Simulation summary

[DFT-PBEsol] monoclinic Zn₄TaPN₆ in Cm: v_t (polycrystal) = 3.273 km/s, Debye temperature derived from elastic moduli = 484.6 K
[r2SCAN+rVV10] monoclinic Sr₄Te₂BrCl₃ in Cm (remark: doubtful): hole eff. mass (directional harmonic avg.) = 0.817 m_e